Calculated properties

orthorhombic Ti3Sn, -1% (010) biaxial strain by PBE => density of electronic states g(E) within roughly 0.2 eV on either side of the Fermi level 0.957 states/eV per atom, strain-induced change in total energy 2.269 meV per atom, mean biaxial stress (tension positive) -1.972 GPa
WC-type NbN, -2.4% (0001) biaxial strain by r²SCAN => density of electronic states g(E) within roughly 0.2 eV on either side of the Fermi level 0.075 states/eV per atom, strain-induced change in total energy 31.69 meV per atom, mean biaxial stress (tension positive) -20.26 GPa
NiAs-type IrSn, uniaxial strain ε = +4.5% along [1-100] by PBE => density of electronic states g(E) within roughly 0.2 eV on either side of the Fermi level 0.447 states/eV per atom, average v_F 6.832 10⁵ m/s, strain-induced change in total energy 12.24 meV per atom, uniaxial normal stress (compression negative) 4.316 GPa
WCrB8 (C2/m) by WC => density of electronic states g(E) within roughly 0.2 eV on either side of the Fermi level 0.108 states/eV per atom
Hf2Ta (P-3m1), pressurized to 1 GPa by PBEsol => density of electronic states g(E) within roughly 0.2 eV on either side of the Fermi level 1.362 states/eV per atom
Ag3Au3Sb2 (R3m), pressurized to 8 GPa by PBEsol => density of electronic states g(E) within roughly 0.2 eV on either side of the Fermi level 0.400 states/eV per atom
CdRhGe3 (I4mm) by WC => density of electronic states g(E) within roughly 0.2 eV on either side of the Fermi level 0.358 states/eV per atom
Ba2ZrRuO6 (Fm-3m), -1% (001) biaxial strain by PBE => density of electronic states g(E) within roughly 0.2 eV on either side of the Fermi level 0.264 states/eV per atom, near-E_F spin polarization -97.32 %, maximum spin magnetic moment on a single atom 1.389 μB, strain-induced change in total energy 3.278 meV per atom, mean biaxial stress (tension positive) -3.580 GPa
CrMoO6 (P4/mmm), using the WMoO6 cell parameters by PBE => density of electronic states g(E) within roughly 0.2 eV on either side of the Fermi level 0.542 states/eV per atom, near-E_F spin polarization -38.38 %, maximum spin magnetic moment on a single atom 0.304 μB
Mn3AlC (Pm-3m) by PBE => density of electronic states g(E) within roughly 0.2 eV on either side of the Fermi level 0.740 states/eV per atom, near-E_F spin polarization -40.98 %, maximum spin magnetic moment on a single atom 1.325 μB; vs expt.: ordered moment = 1.25 μB (perovskite type, for Mn)
NiAs-type MoN (P63/mmc), -2.4% biaxial strain in the (10-10) plane by PBEsol => density of electronic states g(E) within roughly 0.2 eV on either side of the Fermi level 0.449 states/eV per atom, average v_F 7.176 10⁵ m/s, mean biaxial stress (tension positive) -20.35 GPa
Re3B (Cmcm), pressurized to 6 GPa by PBE => density of electronic states g(E) within roughly 0.2 eV on either side of the Fermi level 0.547 states/eV per atom
B2 CoGa (Pm-3m), +3% biaxial strain in the (110) plane, other dimensions held by PBE => density of electronic states g(E) within roughly 0.2 eV on either side of the Fermi level 0.681 states/eV per atom, average v_F 2.552 10⁵ m/s, strain-induced change in total energy 24.19 meV per atom, mean biaxial stress (tension positive) 10.28 GPa
1T-PtSe2 (P-3m1) by PBE+D3(BJ) => density of electronic states g(E) within roughly 0.2 eV on either side of the Fermi level 0.246 states/eV per atom, average v_F 4.806 10⁵ m/s
PbZnSSe (P4/mmm) by WC => density of electronic states g(E) within roughly 0.2 eV on either side of the Fermi level 0.221 states/eV per atom, average v_F 6.934 10⁵ m/s
GaBSb2 (R3m) by PBEsol => density of electronic states g(E) within roughly 0.2 eV on either side of the Fermi level 0.070 states/eV per atom